According to DFT (PBE), the monoclinic sodium hydroxide(010) surface (P21/m, #11) (5.1 Å film) has an ionization potential of 4.1 eV.
According to DFT (PBEsol), the Al3GaN4(100) surface (Pmn21, #31) (4.7 Å film) has an ionization potential of 5.5 eV.